First-principles data

Within r2SCAN+rVV10, the etch step (*O)2SiF2 + CH3F(g) → (*O)SiF3 + *OCH3 (CH3F breaking the Si-O back bond) on α-quartz SiO2(0001) with 9.7 geminal silanols per nm² (1.44 nm² cell) (remark: charges from the smooth valence density) is found to have a Σq_Bader (gas-derived atoms, products adsorbed) of -0.24 e. Within unimolecular rate theory on r2SCAN-D4//PBE0-D3(BJ), gaseous Co(CO)3(NO) (10 Pa mixed with 100 Pa of N$_2$) (remark: the same calculation in ωB97M-V missed its lab check on main-group rates; the program warned about an electronic state) is found to have a log10 of an upper bound on the summed rates of all one-step unimolecular decomposition channels in s⁻¹ at 100 °C of -7.8, a log10 of an upper bound on the summed rates of all one-step unimolecular decomposition channels in s⁻¹ at 200 °C of -2.4, a log10 of an upper bound on the summed rates of all one-step unimolecular decomposition channels in s⁻¹ at 300 °C of 0.6, a log10 of an upper bound on the summed rates of all one-step unimolecular decomposition channels in s⁻¹ at 400 °C of 2.5 and a T at which k$_{uni}$,max = 0.01 s⁻¹ (upper bound, all one-step unimolecular decomposition channels) of 210 °C. the reaction SiCl2I* → SiClI* + Cl* on Si-terminated NbSi2(10-12) was studied in RPBE//rev-vdW-DF2 (remark: not checked against measurements), where its ΔE of reaction with adsorbates at infinite separation equals -0.22 eV. Within B3LYP-D4/C-PCM, the first intermediate in the aqueous cleavage of the Si-N bond of Si(NH2)3-NHSiH3 (a cluster model of silicon nitride) by H2O2 (keeping its O-O bond) (3 further explicit waters, etchant at 1 mol/L, associative path; at this point: adduct) is found to have a distance between the central Si and the leaving N of 1.747 angstrom, a length of the new Si-O bond of 1.791 angstrom and an angle between the newly formed bond and the leaving-group bond of 86 °.